Computed values

Within r²SCAN+rVV10 on rescaled rev-vdW-DF2 geometries, N diffusion into the Si-terminated PtSi(011) surface (b < a < c, N coverage 1.3 nm⁻², from the lowest-energy adsorption site to the lowest-energy site at depth ≤ 2.37 Å) (remark: not checked against measurements; metastable, as a structure with a displaced host atom lies lower; the saddle leads to a state with a displaced host atom; not the effective barrier, as the route passes a lower minimum that would trap the atom) is found to have a saddle-point energy relative to the initial site, ZPE not included of 1.28 eV.

Within rev-vdW-DF2, Si out-diffusion at the stepped Mo(321) surface (1.8 Si atoms/nm², from the most stable site 2.15–4.3 Å below the surface to the most stable surface site) (remark: not checked against measurements; metastable, as a structure with a displaced host atom lies over 1 eV lower; a whole plane shifted sideways, so it may depend on the slab's size; a lower route may have been missed; the saddle leads to a state with a displaced host atom; not the effective barrier, as the route passes a lower minimum that would trap the atom) is found to have a saddle-point energy relative to the initial site, ZPE not included of 0.06 eV.

F penetration into NiSi(010) (Ni/Si termination) (a, b, c labelled so that b < a < c, 1.7 F atoms per square nanometre, from the lowest-energy site no deeper than 2.15 Å to the lowest-energy site between 2.15 and 4.3 Å deep) was studied in rev-vdW-DF2 (remark: not checked against measurements; metastable, as a structure with a displaced host atom lies lower; a lower route may have been missed; the saddle leads to a state with a displaced host atom; not the effective barrier, as the route passes a lower minimum that would trap the atom), where its saddle-point energy relative to the initial site, ZPE not included equals 0.67 eV.

Within BEEF-vdW on rescaled rev-vdW-DF2 geometries, inward nitrogen diffusion at TiSi$_{2}$(111) (C54 phase, Si-terminated) (axes a < b < c, the most weakly bound atom of an adsorbed layer of 4.4 N atoms/nm² (3 per cell), with the others left on the surface, from its most stable site up to 2.15 Å deep to that 2.15 to 4.3 Å deep) (remark: not checked against measurements; the clean surface is partly reconstructed; a lower route may have been missed; not the effective barrier, as the route passes a lower minimum that would trap the atom) is found to have a saddle-point energy relative to the initial site, ZPE not included of 1.44 eV.

H diffusion into the Si-terminated TaSi$_{2}$(10-12) surface (1.0 H nm⁻², initial state: lowest-energy site ≤ 2.15 Å deep, final state: lowest-energy site 2.15–4.3 Å deep) was studied in r²SCAN+rVV10 on rescaled rev-vdW-DF2 geometries (remark: not checked against measurements; not the effective barrier, as the route passes a lower minimum that would trap the atom), where its saddle-point energy relative to the initial site, ZPE not included equals 0.52 eV.

Within r²SCAN+rVV10 on rescaled rev-vdW-DF2 geometries, N out-diffusion at the Rh(110) surface (absorbed N (up to 2.15 Å deep) to adsorbed, each in its lowest-energy site, 1.6 atoms/nm²) (remark: not checked against measurements; not the effective barrier, as the route passes a lower minimum that would trap the atom) is found to have a saddle-point energy relative to the initial site, ZPE not included of 0.06 eV.

Within RPBE on rescaled rev-vdW-DF2 geometries, outward diffusion of O at the Al-terminated θ-CuAl2(001) surface (the most weakly bound atom of an adsorbed layer of 5.5 O atoms/nm² (4 per cell), with the others left on the surface, from its most stable site 2.15 to 5 Å deep to that up to 2.15 Å deep) (remark: not checked against measurements; not the effective barrier, as the route passes a lower minimum that would trap the atom) is found to have a saddle-point energy relative to the initial site, ZPE not included of 1.28 eV.

O out-diffusion at the Ir(111) surface (oxygen at 1.7 atoms per nm², moving from its lowest energy minimum at depths of 2.15 to 4.3 Å to its lowest at depths up to 2.15 Å) was studied in rev-vdW-DF2 (remark: not checked against measurements; magnetic, but relaxed without spin; the saddle leads to a state with a displaced host atom; not the effective barrier, as the route passes a lower minimum that would trap the atom), where its saddle-point energy relative to the initial site, ZPE not included equals 2.11 eV.

inward diffusion of N at the Al-terminated Al3Ti(110) surface (the most weakly bound atom of an adsorbed layer of 10.0 N atoms/nm² (7 per cell), with the others left on the surface, from its most stable site up to 2.15 Å deep to that 2.15 to 5 Å deep) was studied in RPBE on rescaled rev-vdW-DF2 geometries (remark: not checked against measurements; the layer reconstructs the surface, and other reconstructions may be lower; a whole plane shifted sideways, so it may depend on the slab's size; metastable, as a structure with a displaced host atom lies lower; the saddle leads to a state with a displaced host atom; not the effective barrier, as the route passes a lower minimum that would trap the atom), where its saddle-point energy relative to the initial site, ZPE not included equals 1.55 eV.

Within RPBE on rescaled rev-vdW-DF2 geometries, Si out-diffusion at the Nb(110) surface (1.6 Si atoms/nm², from the most stable site 2.15–4.3 Å below the surface to the most stable surface site) (remark: not checked against measurements; metastable, as a structure with a displaced host atom lies lower; a lower route may have been missed; the saddle leads to a state with a displaced host atom; not the effective barrier, as the route passes a lower minimum that would trap the atom) is found to have a saddle-point energy relative to the initial site, ZPE not included of 1.17 eV.

inward F diffusion at Cu(111) (F coverage 5.9 nm⁻² (3 per cell), least strongly bound atom, lowest-energy subsurface site at depth ≤ 2.15 Å → lowest-energy site at depth 2.15–4.3 Å, others stay on the surface) was studied in RPBE on rescaled rev-vdW-DF2 geometries (remark: not checked against measurements; a host atom moved far off its site; metastable, as a structure with another adatom moved lies lower; the saddle leads to a state with a displaced host atom; not the effective barrier, as the route passes a lower minimum that would trap the atom), where its saddle-point energy relative to the initial site, ZPE not included equals 0.42 eV.

Within rev-vdW-DF2, H penetration into CoSi$_{2}$(110) (Co/Si termination) (1.2 H nm⁻², initial state: lowest-energy site ≤ 2.15 Å deep, final state: lowest-energy site 2.15–4.3 Å deep) (remark: not checked against measurements; not the effective barrier, as the route passes a lower minimum that would trap the atom) is found to have a saddle-point energy relative to the initial site, ZPE not included of 0.26 eV.